Q: What does LDA give for Rb₂LaInO₄ (space group P2/m, no. 10)?
A: The computed lowest direct bandgap is 1.932 eV.